NbW2Mo3 [Cmmm], neutral Mo-on-W antisite, 36-atom cell, from the pure elements
functional: r2SCAN+rVV10
formation energy: -0.02 eV

hexagonal Nb₂Mo₃N₅ (niobium molybdenum nitride) [#187], S_N (site 3 of 3), 1 of 20 replaced
functional: PBEsol+DMFT
max. long-lived d moment (PM state): 0.103 μ_B
largest instantaneous d-shell moment m_inst: 1.717 μ_B

rhombohedral Hf₅N₄ (hafnium nitride) [#166], Ta_Hf (site 1 of 3), 1 of 20 replaced
functional: r2SCAN
energy of substitution: 1.78 eV

monoclinic CsKZnSn intermetallic [#11], neutral Sn_Zn, 32-atom simulation cell
functional: r2SCAN
mean outward NN displacement Δr around the defect: 0.226 angstrom
displacement d_max of the most displaced host atom: 0.249 angstrom

cubic Fe₁₄CoPt intermetallic [#221], neutral V_Fe (site 2 of 3), 32-atom simulation cell
functional: GAM
density of electronic states g(E) within roughly 0.4 eV on either side of the Fermi level: 0.744 states/eV per atom
spin polarization P close to the Fermi level: -64.92 %
net spin magnetic moment per cell: 78.87 μ_B
maximum site-projected spin moment: 2.858 μ_B

trigonal CoCuSnBi intermetallic [#156], (112̄0) surface plane, 4.1-Å-thick slab
functional: PBEsol
remark: doubtful
density of electronic states g(E) within roughly 0.2 eV on either side of the Fermi level: 0.582 states/eV per atom

hexagonal Sc₂Co₃In intermetallic [#194]
functional: HSE06
remark: doubtful: it relaxed to a cell whose proportions differ from the given one's by over 8%
net magnetic moment μ: 0.66 μB per atom

monoclinic HfAu₅ intermetallic [#12], (100) surface plane, 17.6-Å-thick slab
functional: HSE12s
workfunction: 4.89 eV

tetragonal Pd₇CuAs₂ (palladium copper arsenide) [#139], (100) surface plane, 7.9-Å-thick slab
functional: r2SCAN
surface formation energy: 1.21 J m⁻²

triclinic Mg₈Sc₈Sn₈PN₂₃ [#1]
functional: r2SCAN+D3(BJ)
theoretical largest gap near E_F: 2.332 eV
theoretical energy gap between occupied and unoccupied states: 2.332 eV

ZrWN2 [P-6m2], neutral W interstitial, 32-atom cell, from the pure elements
functional: r2SCAN+SOC
remark: doubtful: it includes the strain energy of another functional's geometry
formation energy: 3.77 eV

orthorhombic Au₃Cu₁₃ intermetallic [#38]
functional: r2SCAN
density of electronic states g(E) within roughly 0.4 eV on either side of the Fermi level: 0.282 states/eV per atom

orthorhombic In₃S₄ (indium sulfide) [#65]
functional: LDA
density of electronic states g(E) within roughly 0.4 eV on either side of the Fermi level: 0.138 states/eV per atom

trigonal ZrNi₃Zn₂ intermetallic [#164]
functional: HSE06
remark: doubtful: it includes the strain energy of another functional's geometry
formation energy: -0.32 eV per atom

orthorhombic Fr₃KCl₄ (francium potassium chloride) [#65]
functional: HSE06
crystal density: 4.120 g/cm³
mean nearest-neighbour distance: 3.423 angstrom
a-axis length: 9.919 angstrom
unit-cell parameter b: 13.99 angstrom
c-axis length: 4.938 angstrom
mean separation ⟨d⟩ between chlorine and its 6 closest neighbors: 3.501 angstrom

K2Se5 [C2/m]
functional: HSE06
theoretical direct gap E_g,dir: 1.898 eV